Computed values

ZrO₂ with the monoclinic P21/c structure and dual cation substitution by Ge (3.12%) and Ce (3.12%), zero external stress, random alloy modelled by one Zr₃₀GeCeO₆₄ SQS
functional: r2SCAN+rVV10
effective coordination number of Ge: 5.6
average bond distance of Ge to its bonded neighbors: 1.929 Å
effective coordination number of Zr: 6.6
average bond distance of Zr to its bonded neighbors: 2.138 Å
effective coordination number of Ce: 6.6
average bond distance of Ce to its bonded neighbors: 2.245 Å